gaseous TiFCl, name: chlorofluorotitanium by CCSD(T)//ωB97X-D3(BJ) -> first vertical ionization energy 8.20 eV
gaseous GeCl2Br, name: bromodichlorogermyl radical by B2GP-PLYP-D3(BJ)//ωB97X-D3(BJ) (remark: not checked against measurements) -> first vertical ionization energy 9.37 eV, adiabatic IE 8.32 eV, vertical first electron affinity 2.90 eV, EA_adiab 3.80 eV, first VDE of the corresponding monoanion 4.40 eV
gaseous MoO2Cl2(OMe2), name: dichloro(dimethyl ether)dioxomolybdenum by r2SCAN-D4//ωB97X-D3(BJ) (remark: not checked against measurements) -> first vertical ionization energy 10.20 eV, adiabatic ionization potential (cation consists of loosely bound fragments) 9.30 eV, vertical first electron affinity 1.09 eV, adiabatic EA with the anion optimized to a complex of weakly interacting fragments 2.21 eV, vertical detachment energy of the anion (weakly bound fragments) 2.98 eV
gaseous AgCl(CO), name: carbonylchlorosilver by ωB97M-V//ωB97X-D3(BJ) (remark: not checked against measurements) -> first vertical ionization energy 9.93 eV, adiabatic IE 9.77 eV, vertical first electron affinity 0.48 eV, EA_adiab 0.86 eV, first VDE of the corresponding monoanion 1.43 eV
gaseous Ti(OEt), name: ethoxotitanium by ωB97M-V//ωB97X-D3(BJ) (remark: not checked against measurements; a ground state's spin is unsure) -> first vertical ionization energy 6.15 eV, adiabatic IE 5.97 eV, vertical first electron affinity 0.70 eV, EA_adiab 0.78 eV
gaseous Si(NH2)(NMe2)2, name: amidobis(dimethylamido)silicon by r2SCAN-D4//ωB97X-D3(BJ) (remark: not checked against measurements) -> first vertical ionization energy 6.12 eV, adiabatic IE 5.13 eV, vertical first electron affinity -0.03 eV, EA_adiab 0.80 eV, first VDE of the corresponding monoanion 1.48 eV
gaseous CN, name: cyano radical by PBE0-D3(BJ)//ωB97X-D3(BJ) (remark: not checked against measurements) -> first vertical ionization energy 14.12 eV, vertical first electron affinity 3.89 eV, first VDE of the corresponding monoanion 3.90 eV
gaseous AlMe2(OSiH3), name: dimethyl(siloxo)aluminium by CCSD(T)//ωB97X-D3(BJ) (remark: not checked against measurements) -> first vertical ionization energy 10.07 eV, adiabatic IE 9.24 eV, EA_adiab 0.16 eV, first VDE of the corresponding monoanion 1.03 eV
gaseous GaF2(OH), name: difluoro(hydroxo)gallium by CCSD(T)//ωB97X-D3(BJ) (remark: not checked against measurements) -> first vertical ionization energy 12.98 eV, adiabatic IE 12.00 eV, vertical first electron affinity 0.37 eV, EA_adiab 1.31 eV, first VDE of the corresponding monoanion 2.72 eV
gaseous Ni(PMe3), name: (trimethylphosphine)nickel by PBE0-D3(BJ)//ωB97X-D3(BJ) (remark: not checked against measurements; the double hybrid and the other functionals disagree; a ground state's spin is unsure) -> first vertical ionization energy 5.41 eV, adiabatic IE 5.25 eV, adiabatic EA with the anion optimized to a complex of weakly interacting fragments 0.27 eV
gaseous Mg(iPr-amd), name: (N,N'-diisopropylacetamidinato)magnesium by r2SCAN-D4//ωB97X-D3(BJ) (remark: not checked against measurements) -> first vertical ionization energy 5.89 eV, adiabatic IE 5.75 eV, vertical first electron affinity 0.26 eV, EA_adiab 0.41 eV, first VDE of the corresponding monoanion 0.51 eV
gaseous WO2I, name: iododioxotungsten by PBE0-D3(BJ)//ωB97X-D3(BJ) (remark: not checked against measurements) -> first vertical ionization energy 9.58 eV, adiabatic IE 9.07 eV, EA_adiab 2.48 eV
gaseous CFCl2I, name: dichlorofluoroiodomethane by CCSD(T)//ωB97X-D3(BJ) -> first vertical ionization energy 10.04 eV, adiabatic IE 9.95 eV
gaseous Au(CO), name: carbonylgold by r2SCAN-D4//ωB97X-D3(BJ) (remark: not checked against measurements) -> first vertical ionization energy 8.36 eV, adiabatic IE 7.90 eV, vertical first electron affinity 1.45 eV, EA_adiab 1.50 eV, first VDE of the corresponding monoanion 2.38 eV
gaseous MoOCl(OH), name: chloro(hydroxo)oxomolybdenum by ωB97M-V//ωB97X-D3(BJ) (remark: not checked against measurements) -> first vertical ionization energy 9.10 eV, adiabatic IE 8.73 eV, vertical first electron affinity 1.48 eV, EA_adiab 1.69 eV, first VDE of the corresponding monoanion 1.86 eV
gaseous CdI2, name: cadmium diiodide by B2GP-PLYP-D3(BJ)//ωB97X-D3(BJ) -> first vertical ionization energy 9.51 eV